Computed values

Calculations on TlNi15CrSi7O32 (Cm) with r²SCAN+U yield a mean atomic volume of 9.7 A^3/atom. With r²SCAN+rVV10, we obtain for SnTaS2 (R-3m) a magnetic moment of 0.00 Bohr magnetons per atom. Calculations on MgBe3Te4 (Pmn21) with HSE yield a theoretical minimum direct energy gap of 3.03 eV. With r²SCAN, we obtain for MnFeH4 (P1) a crystal density of 4.60 g/cm^3, an energy relative to competing phases of 49 meV atom⁻¹ and an E_coh of 2.91 eV atom⁻¹.